r²SCAN + T-matrix and Boltzmann transport predicts that Coᵢ in 3C-SiC (space group #216) (charge +1, 2 unpaired electrons, no free-carrier scattering, 1e20 defects/cm³) (remark: this method missed its lab check on dopants that give free carriers; the defect's scattering is probably a little low; leaves out scattering by the defect's spin or reorientation; may not be converged in the phonon mesh) has a LTC at 300 K with a 20 nm boundary MFP of 28.8 W m-1 K-1, a LTC at 300 K with a 100 nm boundary MFP of 60.0 W m-1 K-1 and a LTC at 300 K with a 1000 nm boundary MFP of 94.2 W m-1 K-1.